Computed values

Task: estimate the transition-state theory on rev-vdW-DF2//r²SCAN+rVV10 result for the reaction O-H* + Mo(C6H6)2 → O-Mo(C6H6)(C6H6·H)* on methylated amorphous SiO2 (a model of SiOCH), with 2.8 Si-CH3 and 1.4 OH per nm² (1.45 nm² cell, gas at 10 Pa) (remark: this method missed its lab check on sticking probabilities; a lower path may exist; a structure isn't fully relaxed; one patch of a glass that a learned potential made; the slab may have a lower form).
Answer: log10(r_fwd / s⁻¹) per site at 250 °C, reverse reaction neglected -7.9

Task: estimate the transition-state theory on r²SCAN+rVV10 result for the reaction MoO2Cl2 → MoO2Cl* + Cl* at a full inhibitor layer of benzotriazole (bound by benzotriazole → C6H5N3*; 2.0 per nm²) on bare Mo(110) surface (1.54 nm² cell, gas at 10 Pa) (remark: not checked against measurements; the inhibitors move aside, over an unknown barrier; with estimated vibrations).
Answer: log10(r_fwd / s⁻¹) per site at 400 °C, reverse reaction neglected 4.2

Q: What does transition-state theory on r²SCAN+rVV10 give for the reaction MoO2Cl2 → MoOCl2* + O* at a full inhibitor layer of trimethoxy(propyl)silane (bound by Si(nPr)(OMe)3 → SiC6H15O3* + ½ H2; 1.9 per nm²) on bare Ru(0001) surface (1.57 nm² cell, gas at 10 Pa) (remark: not checked against measurements; from a constrained structure, not a true saddle; the adsorbed precursor is ionized, so this holds only at about one per cell; the inhibitors move aside, over an unknown barrier; the top may be a constrained point on the way into the layer; with estimated vibrations)?
A: The log10(r_fwd / s⁻¹) per site at 400 °C, reverse reaction neglected is 4.2.

Task: estimate the transition-state theory on optB88-vdW//r²SCAN+rVV10 result for the reaction HfCp(NMe2)3 → Hf(C5H5)(NMe2)2* + NMe2* (HfCp(NMe2)3 = (cyclopentadienyl)tris(dimethylamido)hafnium) on W(110), with half a layer of O in threefold hollows (2×1) (1.13 nm² cell, gas at 10 Pa) (remark: r2SCAN+rVV10 missed its lab check on sticking probabilities; crowded by its periodic images; no saddle was found).
Answer: log10(r_fwd / s⁻¹) per site at 250 °C, reverse reaction neglected 4.1

Task: estimate the transition-state theory on rev-vdW-DF2//r²SCAN+rVV10 result for the reaction MoF6 → MoF5* + F* (opening one of the surface's Si-N bonds) on amorphous Si3N4 surface with 4.3 F atoms and 4.3 NH groups per nm² (1.16 nm² cell, gas at 10 Pa) (remark: this method missed its lab check on sticking probabilities; a higher saddle may lie on the way; its edge-sharing tetrahedra may be unusually reactive; no saddle was found; one patch of a glass that a learned potential made; the slab has a lower form).
Answer: log10(r_fwd / s⁻¹) per site at 250 °C, reverse reaction neglected 4.2

Task: estimate the transition-state theory on rev-vdW-DF2//r²SCAN+rVV10 result for the reaction O-H* + IMe → O* and (IMe·H)* (IMe = 1,3-dimethylimidazol-2-ylidene) on amorphous Al2O3 film surface with an areal OH density of 7.2/nm² (1.11 nm² cell, gas at 10 Pa) (remark: this method missed its lab check on sticking probabilities; no saddle was found; one patch of a glass that a learned potential made; the slab has a lower form).
Answer: log10(r_fwd / s⁻¹) per site at 250 °C, reverse reaction neglected 4.4

Q: What does transition-state theory on optB88-vdW//r²SCAN+rVV10 give for the reaction Ru(tmm)(CO)3 → Ru(tmm)(CO)2* + CO* (Ru(tmm)(CO)3 = tricarbonyl(trimethylenemethane)ruthenium) at a full inhibitor layer of 1-hexyne (bound by BuCCH → C6H9* + ½ H2; 5.6 per nm²), less one molecule per cell, on bare TiN(100) slab (1.78 nm² cell, gas at 10 Pa) (remark: not checked against measurements; a higher saddle may lie on the way; no saddle was found; the products lie above the transition state; with estimated vibrations)?
A: The log10(r_fwd / s⁻¹) per site at 250 °C, reverse reaction neglected is 1.2.

Task: estimate the transition-state theory on rev-vdW-DF2//r²SCAN+rVV10 result for the reaction MoCl5 → MoCl4* + Cl* at a full inhibitor layer of aniline (bound by aniline → C6H6N* + H*; 4.5 per nm²), less one molecule per cell, on clean C54-TiSi2(001) (1.57 nm² cell, gas at 10 Pa) (remark: not checked against measurements; from a constrained structure, not a true saddle; the inhibitors move aside, over an unknown barrier; the slab has a lower form; with estimated vibrations).
Answer: log10(r_fwd / s⁻¹) per site at 400 °C, reverse reaction neglected 4.1

Task: estimate the transition-state theory on ωB97M-V//r²SCAN+rVV10 result for the reaction BuPO3H2 → PC4H10O3* + H* (BuPO3H2 = butylphosphonic acid) on amorphous Ta2O5 with 4.7 OH per nm² (1.27 nm² cell, gas at 10 Pa) (remark: r2SCAN+rVV10 missed its lab check on sticking probabilities; a higher saddle may lie on the way; no saddle was found; one patch of a glass that a learned potential made; the slab has a lower form).
Answer: log10(r_fwd / s⁻¹) per site at 250 °C, reverse reaction neglected 4.3